First-principles data

[r2SCAN meta-GGA] Tb₃FeB₇ (Cmcm, orthorhombic): mean Bader charge (Tb) = 1.50 e, mean Bader charge (Fe) = 0.38 e, mean Bader charge (B) = -0.70 e
[r²SCAN+rVV10] C10H11BrO3 (Cc): mean Bader charge (C) = 0.29 e, mean Bader charge (H) = 0.07 e, mean Bader charge (O) = -1.14 e, mean Bader charge (Br) = -0.15 e
[r2SCAN meta-GGA] NiGe₆₄ (R3̄m, rhombohedral): mean Bader charge (Ni) = -0.06 e, mean Bader charge (Ge) = 0.00 e
[r2SCAN meta-GGA] ZrV₃S₆ (P6₃22, hexagonal): mean Bader charge (Zr) = 2.10 e, mean Bader charge (V) = 1.40 e, mean Bader charge (S) = -1.05 e
[r²SCAN+rVV10] C₆H₈Br₂Cl₄N₄Pd (C2/c, monoclinic): mean Bader charge (Pd) = 0.65 e, mean Bader charge (C) = 0.66 e, mean Bader charge (N) = -1.34 e, mean Bader charge (H) = 0.36 e, mean Bader charge (Br) = 0.05 e, mean Bader charge (Cl) = -0.57 e
[r²SCAN+U] SrCaCuO₃ (C2/m, monoclinic): mean Bader charge (Sr) = 1.55 e, mean Bader charge (Ca) = 1.56 e, mean Bader charge (Cu) = 0.96 e, mean Bader charge (O) = -1.36 e
[r2SCAN meta-GGA] Tb₃CuSnSe₇ (P6₃, hexagonal): mean Bader charge (Tb) = 1.91 e, mean Bader charge (Cu) = 0.28 e, mean Bader charge (Sn) = 1.29 e, mean Bader charge (Se) = -1.04 e
[r2SCAN meta-GGA] Mg₃PdAg₂ (P4/mmm, tetragonal): mean Bader charge (Mg) = 1.56 e, mean Bader charge (Pd) = -1.82 e, mean Bader charge (Ag) = -1.43 e